Calculated properties

zirconium nickel bismuth antimonide (Zr₃Ni₄Bi₂Sb₂) [#121]; DFT-r2SCAN; C11 209 GPa; C12 65.3 GPa; C13 61.8 GPa; C33 198 GPa; C44 56.2 GPa; C66 63.1 GPa
nchwaningite (Mn₂SiO₃(OH)₂·H₂O); r2SCAN+U+rVV10 and HSE06; C44 19.5 GPa; C55 55.6 GPa; C66 17.2 GPa
potassium octafluorotantalate (K₃TaF₈) [#186]; DFT-r2SCAN; C11 55.5 GPa; C12 29.6 GPa; C13 20.0 GPa; C33 48.9 GPa; C44 14.4 GPa
ZnBeTe2 [Pmc21]; r2SCAN+rVV10 and r2SCAN; C11 101 GPa; C12 37.5 GPa; C13 25.1 GPa; C22 104 GPa; C23 26.4 GPa; C33 123 GPa
GaSnIrS2 [Cm]; DFT-r2SCAN; C44 58.9 GPa; C55 84.6 GPa; C66 49.1 GPa; C15 18.5 GPa; C25 -29.4 GPa; C35 21.2 GPa
lanthanum magnesium tin sulfide (La₆MgSn₂S₁₄) [#143]; DFT-r2SCAN; C15 1.4 GPa
AgBS₂ [#161]; DFT-r2SCAN; C11 66.8 GPa; C12 36.3 GPa; C13 26.6 GPa; C33 27.1 GPa; C44 5.2 GPa; C14 2.5 GPa
Ce(HCO2)3 [R3m]; r2SCAN+U and HSE06; C11 125 GPa; C12 65.8 GPa; C13 51.5 GPa; C33 118 GPa; C44 28.8 GPa; C14 -8.9 GPa
brownmillerite barium indate; DFT-r2SCAN; C11 156 GPa; C12 91.4 GPa; C13 77.7 GPa; C22 154 GPa; C23 59.7 GPa; C33 164 GPa
silver cadmium indium sulfide (AgCd₂InS₄) [#121]; r2SCAN+rVV10 and r2SCAN; C11 74.0 GPa; C12 58.0 GPa; C13 57.5 GPa; C33 72.1 GPa; C44 22.0 GPa; C66 23.1 GPa
strontium magnesium tin oxide (Sr₂MgSnO₅) [#36]; DFT-r2SCAN; C44 67.2 GPa; C55 37.2 GPa; C66 67.8 GPa
strontium magnesium molybdenum nitride (SrMg₂MoN₄) [#31]; DFT-r2SCAN; C44 32.9 GPa; C55 64.6 GPa; C66 65.5 GPa
4H-tin diselenide; r2SCAN+rVV10 and r2SCAN; C11 112 GPa; C12 30.3 GPa; C13 12.3 GPa; C33 28.2 GPa; C44 9.6 GPa
C₃H₁₀Mn₂N₂Se₂ [#36]; r2SCAN+rVV10 and HSE06; C11 65.5 GPa; C12 22.7 GPa; C13 21.9 GPa; C22 34.9 GPa; C23 9.9 GPa; C33 42.1 GPa
Zr2(PO4)2(SO4) [Cc]; DFT-r2SCAN; C11 174 GPa; C12 91.9 GPa; C13 68.2 GPa; C22 175 GPa; C23 67.8 GPa; C33 61.5 GPa
CdBeS2 [Pna21]; DFT-r2SCAN; C11 116 GPa; C12 58.4 GPa; C13 41.9 GPa; C22 127 GPa; C23 51.6 GPa; C33 145 GPa